{"compound": "Sc4GeTe3", "space_group": "Cmmm", "system": "gap: HSE06, wavelength: 365, period: 100, width: 30, height: 150", "method": "PBEsol, with independent particles", "film's refractive index n at 365 nm": 3.18, "film's extinction coefficient k at 365 nm": 1.87}
{"compound": "La3SiN4F", "space_group": "Pnma", "system": "gap: G0W0, wavelength: 365, pitch: 164, height: 292", "method": "r2SCAN with the gap of G0W0@r2SCAN, with independent particles", "film's refractive index n at 365 nm": 2.71, "film's extinction coefficient k at 365 nm": 0.00}
{"compound": "V3Mn2Ru", "space_group": "P4/mmm", "system": "gap: HSE06, wavelength: 365, period: 100, width: 30, height: 150", "method": "r2SCAN, with independent particles", "film's refractive index n at 365 nm": 3.63, "film's extinction coefficient k at 365 nm": 4.68}
{"compound": "Tm3Ru2Ge3", "space_group": "Cmcm", "system": "gap: HSE06, wavelength: 365, period: 100, width: 30, height: 150", "method": "PBEsol, with independent particles", "film's refractive index n at 365 nm": 2.76, "film's extinction coefficient k at 365 nm": 2.31}
{"compound": "Na2PtTe2", "space_group": "Cmc21", "system": "gap: own, wavelength: 365, period: 100, width: 30, height: 150", "method": "r2SCAN+rVV10, with independent particles", "film's refractive index n at 365 nm": 2.53, "film's extinction coefficient k at 365 nm": 1.53}
{"compound": "LaZn9Al2", "space_group": "I41/amd", "system": "gap: HSE06, wavelength: 365, period: 100, width: 30, height: 150", "method": "r2SCAN, with independent particles", "film's refractive index n at 365 nm": 1.87, "film's extinction coefficient k at 365 nm": 3.96}
{"compound": "Sr2Pd4Sn3", "space_group": "P-62m", "system": "gap: HSE06, wavelength: 365, period: 100, width: 30, height: 150", "method": "r2SCAN, with independent particles", "film's refractive index n at 365 nm": 1.83, "film's extinction coefficient k at 365 nm": 1.89}
{"compound": "Zr2CS MAX phase", "system": "gap: HSE06, wavelength: 365, period: 100, width: 30, height: 150", "method": "PBEsol, with independent particles", "film's refractive index n at 365 nm": 2.50, "film's extinction coefficient k at 365 nm": 1.84}
{"compound": "V2Ga5", "space_group": "P4/mbm", "system": "gap: HSE06, wavelength: 365, period: 100, width: 30, height: 150", "method": "r2SCAN, with independent particles", "film's refractive index n at 365 nm": 3.24, "film's extinction coefficient k at 365 nm": 2.97}
{"compound": "Ba2BiSb2", "space_group": "Immm", "system": "gap: HSE06, wavelength: 365, period: 100, width: 30, height: 300", "method": "r2SCAN+rVV10, with independent particles", "film's refractive index n at 365 nm": 2.36, "film's extinction coefficient k at 365 nm": 2.38}
{"compound": "MnAl3", "space_group": "I4/mmm", "system": "gap: HSE06, wavelength: 365, period: 100, width: 30, height: 150", "method": "r2SCAN, with independent particles", "film's refractive index n at 365 nm": 3.35, "film's extinction coefficient k at 365 nm": 3.24}
{"compound": "chalcopyrite ZnGeSb2", "system": "gap: own, wavelength: 365, period: 100, width: 30, height: 150", "method": "r2SCAN, with independent particles", "film's refractive index n at 365 nm": 3.55, "film's extinction coefficient k at 365 nm": 2.43}
{"compound": "W2Fe3P", "space_group": "P63/mmc", "system": "gap: HSE06, wavelength: 365, period: 100, width: 30, height: 150", "method": "PBEsol, with independent particles", "film's refractive index n at 365 nm": 3.33, "film's extinction coefficient k at 365 nm": 3.33}
{"compound": "Sn2Te5", "space_group": "C2/m", "system": "gap: own, wavelength: 365, period: 100, width: 30, height: 150", "method": "r2SCAN, with independent particles", "film's refractive index n at 365 nm": 2.34, "film's extinction coefficient k at 365 nm": 3.03}
{"compound": "ZrBi", "space_group": "Cmcm", "system": "gap: HSE06, wavelength: 365, period: 100, width: 30, height: 150", "method": "r2SCAN, with independent particles", "film's refractive index n at 365 nm": 3.19, "film's extinction coefficient k at 365 nm": 2.60}
{"compound": "La5InTe4", "space_group": "I4/m", "system": "gap: HSE06, wavelength: 365, period: 100, width: 30, height: 150", "method": "PBEsol, with independent particles", "film's refractive index n at 365 nm": 2.82, "film's extinction coefficient k at 365 nm": 1.42}